| compound | symmetry | method | mean hole mass in HSE06 [mₑ] |
|---|---|---|---|
| Cu2CdSiTe2S2 | C2, no. 5 | HSE06 with spin-orbit coupling where it matters, averaged at 300 K, over all directions | 0.41 |
| Cu2CdSnTe2S2 | Fmm2, no. 42 | HSE06 with spin-orbit coupling where it matters, averaged at 300 K, over all directions | 0.44 |
| AgCu3Al4Se8 | P1, no. 1 | HSE06 with spin-orbit coupling where it matters, averaged at 300 K, over all directions | 0.87 |
| Ca2CuZn2P3 | P63/mmc, no. 194 | HSE06 with spin-orbit coupling where it matters, averaged at 300 K, over all directions | 0.34 |